First-principles data

Task: estimate the r2SCAN meta-GGA result for Cu2MgGeSeS3 (Cm).
Answer: V/N 20.0 Å3/atom

Task: estimate the r2SCAN meta-GGA result for CuCdAuSiSe₄ (I4̄).
Answer: total magnetic moment per atom 0.00 μB per atom